Cs3MnO3 [P-1] by r2SCAN+U → electrons per atom (filled shells, Cs 5p) 5.9, band centre from the valence band top (filled shells, Cs 5p) -8.85 eV, electrons per atom (filled shells, Mn 3d) 5.0, band centre from the valence band top (filled shells, Mn 3d) -3.08 eV, electrons per atom (filled shells, O 2p) 5.2, band centre from the valence band top (filled shells, O 2p) -2.10 eV
CoGeIrO6 [P-31c] by r2SCAN+U → electrons per atom (filled shells, Ir 5d) 6.1, band centre from the valence band top (filled shells, Ir 5d) -4.88 eV, electrons per atom (filled shells, O 2p) 4.9, band centre from the valence band top (filled shells, O 2p) -3.79 eV
Y3InO [P1] by r2SCAN+rVV10 → electrons per atom (filled shells, O 2p) 4.8, band centre from the Fermi level (filled shells, O 2p) -5.84 eV
Cr2IrTe6 [C2/m] by r2SCAN+rVV10 → electrons per atom (filled shells, Te 5p) 4.2, band centre from the Fermi level (filled shells, Te 5p) -2.85 eV
BaCaO2 [Pnma] by r2SCAN → electrons per atom (filled shells, Ba 5p) 5.9, band centre from the valence band top (filled shells, Ba 5p) -11.00 eV, electrons per atom (filled shells, O 2p) 5.4, band centre from the valence band top (filled shells, O 2p) -1.11 eV
Cs2SiSe2S [C2/m] by r2SCAN+rVV10 → electrons per atom (filled shells, Cs 5p) 6.0, band centre from the valence band top (filled shells, Cs 5p) -7.78 eV, electrons per atom (filled shells, Si 3p) 2.2, electrons per atom (filled shells, Se 4p) 4.9, band centre from the valence band top (filled shells, Se 4p) -1.13 eV, electrons per atom (filled shells, S 3p) 4.7
MgZrPtAg [F-43m] by r2SCAN → electrons per atom (filled shells, Zr 4d) 3.2, band centre from the Fermi level (filled shells, Zr 4d) -2.47 eV, electrons per atom (filled shells, Pt 5d) 9.1, band centre from the Fermi level (filled shells, Pt 5d) -3.55 eV, electrons per atom (filled shells, Ag 4d) 9.8, band centre from the Fermi level (filled shells, Ag 4d) -5.56 eV
ScRu [Imma] by r2SCAN → electrons per atom (filled shells, Sc 3d) 1.8, band centre from the Fermi level (filled shells, Sc 3d) -2.31 eV, electrons per atom (filled shells, Ru 4d) 7.5, band centre from the Fermi level (filled shells, Ru 4d) -2.50 eV
TiPd4Au5 [P-1] by r2SCAN → electrons per atom (filled shells, Ti 3d) 2.6, band centre from the Fermi level (filled shells, Ti 3d) -2.61 eV, electrons per atom (filled shells, Pd 4d) 9.4, band centre from the Fermi level (filled shells, Pd 4d) -2.66 eV, electrons per atom (filled shells, Au 5d) 9.7, band centre from the Fermi level (filled shells, Au 5d) -4.49 eV
CrPt12Sn3 [P4/mmm] by r2SCAN → electrons per atom (filled shells, Sn 5p) 2.5, band centre from the Fermi level (filled shells, Sn 5p) -5.40 eV
C4H4N8 [P21/c] by r2SCAN+rVV10 → electrons per atom (filled shells, C 2p) 2.5, band centre from the valence band top (filled shells, C 2p) -5.01 eV, electrons per atom (filled shells, H 1s) 0.7, band centre from the valence band top (filled shells, H 1s) -6.51 eV, electrons per atom (filled shells, N 2p) 3.2, band centre from the valence band top (filled shells, N 2p) -4.00 eV
C7H13O8N [P1] by r2SCAN+rVV10 → electrons per atom (filled shells, C 2p) 2.4, band centre from the valence band top (filled shells, C 2p) -5.12 eV, electrons per atom (filled shells, H 1s) 0.6, band centre from the valence band top (filled shells, H 1s) -5.69 eV, electrons per atom (filled shells, O 2p) 4.7, band centre from the valence band top (filled shells, O 2p) -3.18 eV
CeIr2Si [I41/amd] by r2SCAN → electrons per atom (filled shells, Si 3p) 2.7, band centre from the Fermi level (filled shells, Si 3p) -4.26 eV
RbGaHfBr6 [P-31c] by r2SCAN+rVV10 → electrons per atom (filled shells, Rb 4p) 6.0, band centre from the valence band top (filled shells, Rb 4p) -9.98 eV, electrons per atom (filled shells, Ga 4s) 1.9, band centre from the valence band top (filled shells, Ga 4s) -2.65 eV, electrons per atom (filled shells, Ga 4p) 0.9, electrons per atom (filled shells, Hf 5d) 2.5
La2Pt6InB [R-3m] by r2SCAN → electrons per atom (filled shells, La 5d) 2.0, band centre from the Fermi level (filled shells, La 5d) -3.30 eV, electrons per atom (filled shells, La 4f) 0.2, band centre from the Fermi level (filled shells, La 4f) -2.78 eV, electrons per atom (filled shells, Pt 5d) 8.9, band centre from the Fermi level (filled shells, Pt 5d) -3.65 eV
ZnScInTe3 [Pnma] by r2SCAN+rVV10 → electrons per atom (filled shells, Zn 3d) 10, band centre from the valence band top (filled shells, Zn 3d) -7.58 eV, electrons per atom (filled shells, Sc 3d) 1.7, band centre from the valence band top (filled shells, Sc 3d) -2.43 eV, electrons per atom (filled shells, In 5s) 1.9, band centre from the valence band top (filled shells, In 5s) -3.59 eV
Rb3Na3MgI8 [R-3m] by r2SCAN+rVV10 → electrons per atom (filled shells, Rb 4p) 6.0, band centre from the valence band top (filled shells, Rb 4p) -9.72 eV, electrons per atom (filled shells, I 5p) 5.7, band centre from the valence band top (filled shells, I 5p) -0.87 eV
Cs2SnSb2 [Ibam] by r2SCAN+rVV10 → electrons per atom (filled shells, Cs 5p) 6.0, band centre from the valence band top (filled shells, Cs 5p) -9.46 eV, electrons per atom (filled shells, Sn 5s) 1.4, band centre from the valence band top (filled shells, Sn 5s) -7.61 eV, electrons per atom (filled shells, Sn 5p) 2.5, electrons per atom (filled shells, Sb 5s) 1.7
BaRh3P2 [C2/m] by r2SCAN → electrons per atom (filled shells, Ba 5p) 6.0, band centre from the Fermi level (filled shells, Ba 5p) -13.83 eV, electrons per atom (filled shells, Rh 4d) 8.3, band centre from the Fermi level (filled shells, Rh 4d) -3.11 eV, electrons per atom (filled shells, P 3p) 3.6, band centre from the Fermi level (filled shells, P 3p) -4.66 eV
TiNi3Al2 [P4/mmm] by r2SCAN → electrons per atom (filled shells, Ti 3d) 2.9, band centre from the Fermi level (filled shells, Ti 3d) -2.02 eV, electrons per atom (filled shells, Ni 3d) 8.9, band centre from the Fermi level (filled shells, Ni 3d) -2.45 eV, electrons per atom (filled shells, Al 3p) 2.5, band centre from the Fermi level (filled shells, Al 3p) -4.48 eV
Ba2MnPuO6 [Fm-3m] by r2SCAN+U → electrons per atom (filled shells, Ba 5p) 5.9, band centre from the valence band top (filled shells, Ba 5p) -11.50 eV, electrons per atom (filled shells, Mn 3d) 4.8, band centre from the valence band top (filled shells, Mn 3d) -4.40 eV, electrons per atom (filled shells, Pu 6d) 1.7, band centre from the valence band top (filled shells, Pu 6d) -3.72 eV
TiW3B4 [Pmm2] by r2SCAN → electrons per atom (filled shells, Ti 3d) 2.9, band centre from the Fermi level (filled shells, Ti 3d) -3.00 eV, electrons per atom (filled shells, W 5d) 4.9, band centre from the Fermi level (filled shells, W 5d) -4.20 eV, electrons per atom (filled shells, B 2p) 2.6, band centre from the Fermi level (filled shells, B 2p) -5.67 eV
EuB2H6 [C2/m] by r2SCAN → electrons per atom (filled shells, Eu 5d) 1.0, band centre from the valence band top (filled shells, Eu 5d) -6.74 eV, electrons per atom (filled shells, Eu 4f) 7.0, band centre from the valence band top (filled shells, Eu 4f) -0.18 eV, electrons per atom (filled shells, B 2p) 2.7, band centre from the valence band top (filled shells, B 2p) -5.08 eV
MgCo2Ga3 [Cmcm] by r2SCAN → electrons per atom (filled shells, Co 3d) 8.0, band centre from the Fermi level (filled shells, Co 3d) -2.15 eV, electrons per atom (filled shells, Ga 4s) 1.2, band centre from the Fermi level (filled shells, Ga 4s) -7.08 eV, electrons per atom (filled shells, Ga 4p) 2.3, band centre from the Fermi level (filled shells, Ga 4p) -4.02 eV